Simulation summary

hybrid DFT (HSE06) gives a Sr substitutional on Hf complexed with a S substitutional on O in monoclinic HfO2 in P21/c (charge +1, spin 1/2, on the O site with 3 Hf at a mean 2.08 Å, about C1 symmetry, nucleus: Sr with 6 O at 2.25 to 2.51 Å and 1 S at 2.74 Å, part of the defect, 2.74 Å from the atom with the most spin) (remark: this charge is never the stable one) a ⁸⁷Sr quadrupolar coupling constant C_Q of 77.9 MHz, a η_EFG of 0.73, a ∫(ρ↑ − ρ↓) dV over the atom's Voronoi cell of 0.020 electrons, a p-orbital spin population in the atom's PAW sphere of 0.003 electrons, an atomic d spin population ρ_d (PAW sphere) of 0.012 electrons and a f-electron spin density integrated over the atomic PAW sphere of 0.002 electrons.